Simulation summary

## gaseous CrCp(NH2), name: amido(cyclopentadienyl)chromium
G0W0@ωB97X-D3(BJ)//ωB97X-D3(BJ) results
remark: not checked against measurements
binding energy of occupied level 7 (counted from the highest, with levels of like energy grouped): 9.5 eV
binding energy of occupied level 8 (counted from the highest, with levels of like energy grouped): 10.0 eV
binding energy of occupied level 9 (counted from the highest, with levels of like energy grouped): 12.2 eV
binding energy of occupied level 10 (counted from the highest, with levels of like energy grouped): 12.5 eV
binding energy of occupied level 11 (counted from the highest, with levels of like energy grouped): 13.1 eV
binding energy of occupied level 12 (counted from the highest, with levels of like energy grouped): 13.4 eV

## gaseous FeBr, name: iron monobromide
G0W0@ωB97X-D3(BJ)//ωB97X-D3(BJ) results
remark: not checked against measurements; a ground state's spin is unsure
binding energy of occupied level 7 (counted from the highest, with levels of like energy grouped): 13.4 eV
binding energy of occupied level 8 (counted from the highest, with levels of like energy grouped): 14.5 eV
binding energy of occupied level 9 (counted from the highest, with levels of like energy grouped): 15.1 eV
binding energy of occupied level 10 (counted from the highest, with levels of like energy grouped): 23.2 eV

## gaseous SiH3(StBu), name: (tert-butanethiolato)silane
G0W0@ωB97X-D3(BJ)//ωB97X-D3(BJ) results
binding energy of occupied level 7 (counted from the highest, with levels of like energy grouped): 13.4 eV
binding energy of occupied level 8 (counted from the highest, with levels of like energy grouped): 14.2 eV
binding energy of occupied level 9 (counted from the highest, with levels of like energy grouped): 15.5 eV
binding energy of occupied level 10 (counted from the highest, with levels of like energy grouped): 15.7 eV
binding energy of occupied level 11 (counted from the highest, with levels of like energy grouped): 17.2 eV
binding energy of occupied level 12 (counted from the highest, with levels of like energy grouped): 18.6 eV

## gaseous CrO2(NEtMe)2, name: bis(ethylmethylamido)dioxochromium
G0W0@ωB97X-D3(BJ)//ωB97X-D3(BJ) results
remark: not checked against measurements
binding energy of occupied level 7 (counted from the highest, with levels of like energy grouped): 12.6 eV
binding energy of occupied level 8 (counted from the highest, with levels of like energy grouped): 12.6 eV
binding energy of occupied level 9 (counted from the highest, with levels of like energy grouped): 12.8 eV
binding energy of occupied level 10 (counted from the highest, with levels of like energy grouped): 13.3 eV
binding energy of occupied level 11 (counted from the highest, with levels of like energy grouped): 13.5 eV
binding energy of occupied level 12 (counted from the highest, with levels of like energy grouped): 13.8 eV

## gaseous AsHPh, name: hydrido(phenyl)arsenic
G0W0@ωB97X-D3(BJ)//ωB97X-D3(BJ) results
remark: not checked against measurements
binding energy of occupied level 7 (counted from the highest, with levels of like energy grouped): 12.4 eV
binding energy of occupied level 8 (counted from the highest, with levels of like energy grouped): 12.8 eV
binding energy of occupied level 9 (counted from the highest, with levels of like energy grouped): 13.7 eV
binding energy of occupied level 10 (counted from the highest, with levels of like energy grouped): 14.7 eV
binding energy of occupied level 11 (counted from the highest, with levels of like energy grouped): 15.4 eV
binding energy of occupied level 12 (counted from the highest, with levels of like energy grouped): 17.0 eV

## gaseous Sb(NMe2), name: (dimethylamido)antimony
G0W0@ωB97X-D3(BJ)//ωB97X-D3(BJ) results
remark: not checked against measurements; a ground state's spin is unsure
binding energy of occupied level 7 (counted from the highest, with levels of like energy grouped): 13.4 eV
binding energy of occupied level 8 (counted from the highest, with levels of like energy grouped): 14.0 eV
binding energy of occupied level 9 (counted from the highest, with levels of like energy grouped): 14.2 eV
binding energy of occupied level 10 (counted from the highest, with levels of like energy grouped): 15.0 eV
binding energy of occupied level 11 (counted from the highest, with levels of like energy grouped): 15.3 eV
binding energy of occupied level 12 (counted from the highest, with levels of like energy grouped): 15.6 eV

## gaseous Se(iPr)2, name: diisopropylselenium
G0W0@ωB97X-D3(BJ)//ωB97X-D3(BJ) results
binding energy of occupied level 7 (counted from the highest, with levels of like energy grouped): 14.3 eV
binding energy of occupied level 8 (counted from the highest, with levels of like energy grouped): 14.7 eV
binding energy of occupied level 9 (counted from the highest, with levels of like energy grouped): 15.2 eV
binding energy of occupied level 10 (counted from the highest, with levels of like energy grouped): 15.8 eV
binding energy of occupied level 11 (counted from the highest, with levels of like energy grouped): 16.0 eV
binding energy of occupied level 12 (counted from the highest, with levels of like energy grouped): 18.2 eV

## gaseous CFBrI2, name: bromofluorodiiodomethane
G0W0@ωB97X-D3(BJ)//ωB97X-D3(BJ) results
binding energy of occupied level 7 (counted from the highest, with levels of like energy grouped): 13.1 eV
binding energy of occupied level 8 (counted from the highest, with levels of like energy grouped): 13.3 eV
binding energy of occupied level 9 (counted from the highest, with levels of like energy grouped): 16.9 eV
binding energy of occupied level 10 (counted from the highest, with levels of like energy grouped): 17.4 eV

## gaseous Ni(CO)3(PF3), name: tricarbonyl(trifluorophosphine)nickel
G0W0@ωB97X-D3(BJ)//ωB97X-D3(BJ) results
remark: not checked against measurements
binding energy of occupied level 7 (counted from the highest, with levels of like energy grouped): 16.7 eV
binding energy of occupied level 8 (counted from the highest, with levels of like energy grouped): 17.4 eV
binding energy of occupied level 9 (counted from the highest, with levels of like energy grouped): 18.6 eV
binding energy of occupied level 10 (counted from the highest, with levels of like energy grouped): 19.3 eV
binding energy of occupied level 11 (counted from the highest, with levels of like energy grouped): 19.4 eV
binding energy of occupied level 12 (counted from the highest, with levels of like energy grouped): 19.6 eV

## gaseous CuCp, name: (cyclopentadienyl)copper
G0W0@ωB97X-D3(BJ)//ωB97X-D3(BJ) results
remark: not checked against measurements
binding energy of occupied level 7 (counted from the highest, with levels of like energy grouped): 17.2 eV
binding energy of occupied level 8 (counted from the highest, with levels of like energy grouped): 17.6 eV
binding energy of occupied level 9 (counted from the highest, with levels of like energy grouped): 22.0 eV
binding energy of occupied level 10 (counted from the highest, with levels of like energy grouped): 26.5 eV

## gaseous BMe2(OMe), name: methoxydimethylborane
G0W0@ωB97X-D3(BJ)//ωB97X-D3(BJ) results
binding energy of occupied level 7 (counted from the highest, with levels of like energy grouped): 14.2 eV
binding energy of occupied level 8 (counted from the highest, with levels of like energy grouped): 14.8 eV
binding energy of occupied level 9 (counted from the highest, with levels of like energy grouped): 15.9 eV
binding energy of occupied level 10 (counted from the highest, with levels of like energy grouped): 16.0 eV
binding energy of occupied level 11 (counted from the highest, with levels of like energy grouped): 17.5 eV

## gaseous SiCl2(SMe2), name: dichloro(dimethyl sulfide)silicon
G0W0@ωB97X-D3(BJ)//ωB97X-D3(BJ) results
binding energy of occupied level 7 (counted from the highest, with levels of like energy grouped): 12.8 eV
binding energy of occupied level 8 (counted from the highest, with levels of like energy grouped): 13.4 eV
binding energy of occupied level 9 (counted from the highest, with levels of like energy grouped): 14.0 eV
binding energy of occupied level 10 (counted from the highest, with levels of like energy grouped): 15.4 eV
binding energy of occupied level 11 (counted from the highest, with levels of like energy grouped): 15.8 eV
binding energy of occupied level 12 (counted from the highest, with levels of like energy grouped): 15.8 eV

## gaseous BH3(NHMe2), name: (dimethylamine)trihydridoboron
G0W0@ωB97X-D3(BJ)//ωB97X-D3(BJ) results
binding energy of occupied level 7 (counted from the highest, with levels of like energy grouped): 17.8 eV
binding energy of occupied level 8 (counted from the highest, with levels of like energy grouped): 18.6 eV

## gaseous SiF3(hfac), name: trifluoro(hexafluoroacetylacetonato)silane
G0W0@ωB97X-D3(BJ)//ωB97X-D3(BJ) results
binding energy of occupied level 7 (counted from the highest, with levels of like energy grouped): 16.0 eV
binding energy of occupied level 8 (counted from the highest, with levels of like energy grouped): 16.7 eV
binding energy of occupied level 9 (counted from the highest, with levels of like energy grouped): 17.1 eV
binding energy of occupied level 10 (counted from the highest, with levels of like energy grouped): 17.6 eV
binding energy of occupied level 11 (counted from the highest, with levels of like energy grouped): 17.6 eV
binding energy of occupied level 12 (counted from the highest, with levels of like energy grouped): 17.8 eV

## gaseous Co(OH), name: hydroxocobalt
G0W0@ωB97X-D3(BJ)//ωB97X-D3(BJ) results
remark: not checked against measurements; spin-contaminated
binding energy of occupied level 7 (counted from the highest, with levels of like energy grouped): 10.7 eV
binding energy of occupied level 8 (counted from the highest, with levels of like energy grouped): 11.0 eV
binding energy of occupied level 9 (counted from the highest, with levels of like energy grouped): 11.3 eV
binding energy of occupied level 10 (counted from the highest, with levels of like energy grouped): 11.5 eV
binding energy of occupied level 11 (counted from the highest, with levels of like energy grouped): 12.3 eV
binding energy of occupied level 12 (counted from the highest, with levels of like energy grouped): 12.4 eV

## gaseous SiMe(vinyl), name: methyl(vinyl)silicon
G0W0@ωB97X-D3(BJ)//ωB97X-D3(BJ) results
binding energy of occupied level 7 (counted from the highest, with levels of like energy grouped): 16.5 eV
binding energy of occupied level 8 (counted from the highest, with levels of like energy grouped): 19.2 eV

## gaseous Sc(vinyl)3, name: trivinylscandium
G0W0@ωB97X-D3(BJ)//ωB97X-D3(BJ) results
remark: not checked against measurements
binding energy of occupied level 7 (counted from the highest, with levels of like energy grouped): 15.7 eV
binding energy of occupied level 8 (counted from the highest, with levels of like energy grouped): 18.7 eV
binding energy of occupied level 9 (counted from the highest, with levels of like energy grouped): 24.0 eV
binding energy of occupied level 10 (counted from the highest, with levels of like energy grouped): 37.9 eV

## gaseous MoCl4(NEt2), name: tetrachloro(diethylamido)molybdenum
G0W0@ωB97X-D3(BJ)//ωB97X-D3(BJ) results
remark: not checked against measurements
binding energy of occupied level 7 (counted from the highest, with levels of like energy grouped): 10.9 eV
binding energy of occupied level 8 (counted from the highest, with levels of like energy grouped): 11.7 eV
binding energy of occupied level 9 (counted from the highest, with levels of like energy grouped): 11.9 eV
binding energy of occupied level 10 (counted from the highest, with levels of like energy grouped): 12.8 eV
binding energy of occupied level 11 (counted from the highest, with levels of like energy grouped): 13.0 eV
binding energy of occupied level 12 (counted from the highest, with levels of like energy grouped): 13.0 eV

## gaseous NbF5(NH3), name: amminepentafluoroniobium
G0W0@ωB97X-D3(BJ)//ωB97X-D3(BJ) results
remark: not checked against measurements
binding energy of occupied level 7 (counted from the highest, with levels of like energy grouped): 16.8 eV
binding energy of occupied level 8 (counted from the highest, with levels of like energy grouped): 17.3 eV
binding energy of occupied level 9 (counted from the highest, with levels of like energy grouped): 19.0 eV
binding energy of occupied level 10 (counted from the highest, with levels of like energy grouped): 30.0 eV
binding energy of occupied level 11 (counted from the highest, with levels of like energy grouped): 35.3 eV
binding energy of occupied level 12 (counted from the highest, with levels of like energy grouped): 36.3 eV

## gaseous Ru(EtCp)Et(CO), name: carbonyl(ethyl)(ethylcyclopentadienyl)ruthenium
G0W0@ωB97X-D3(BJ)//ωB97X-D3(BJ) results
remark: not checked against measurements
binding energy of occupied level 7 (counted from the highest, with levels of like energy grouped): 12.4 eV
binding energy of occupied level 8 (counted from the highest, with levels of like energy grouped): 12.5 eV
binding energy of occupied level 9 (counted from the highest, with levels of like energy grouped): 12.6 eV
binding energy of occupied level 10 (counted from the highest, with levels of like energy grouped): 13.1 eV
binding energy of occupied level 11 (counted from the highest, with levels of like energy grouped): 13.4 eV
binding energy of occupied level 12 (counted from the highest, with levels of like energy grouped): 13.9 eV

## gaseous BMe2Cl, name: chlorodimethylborane
G0W0@ωB97X-D3(BJ)//ωB97X-D3(BJ) results
binding energy of occupied level 7 (counted from the highest, with levels of like energy grouped): 14.9 eV
binding energy of occupied level 8 (counted from the highest, with levels of like energy grouped): 15.2 eV
binding energy of occupied level 9 (counted from the highest, with levels of like energy grouped): 16.3 eV

## gaseous SnH2(OH), name: dihydrido(hydroxo)tin
G0W0@ωB97X-D3(BJ)//ωB97X-D3(BJ) results
remark: not checked against measurements
binding energy of occupied level 7 (counted from the highest, with levels of like energy grouped): 14.9 eV
binding energy of occupied level 8 (counted from the highest, with levels of like energy grouped): 15.3 eV
binding energy of occupied level 9 (counted from the highest, with levels of like energy grouped): 17.1 eV
binding energy of occupied level 10 (counted from the highest, with levels of like energy grouped): 17.5 eV
binding energy of occupied level 11 (counted from the highest, with levels of like energy grouped): 30.0 eV

## gaseous Y(NH2)(OiPr)2, name: amidodiisopropoxoyttrium
G0W0@ωB97X-D3(BJ)//ωB97X-D3(BJ) results
remark: not checked against measurements
binding energy of occupied level 7 (counted from the highest, with levels of like energy grouped): 13.7 eV
binding energy of occupied level 8 (counted from the highest, with levels of like energy grouped): 14.5 eV
binding energy of occupied level 9 (counted from the highest, with levels of like energy grouped): 14.9 eV
binding energy of occupied level 10 (counted from the highest, with levels of like energy grouped): 15.1 eV
binding energy of occupied level 11 (counted from the highest, with levels of like energy grouped): 15.8 eV
binding energy of occupied level 12 (counted from the highest, with levels of like energy grouped): 18.7 eV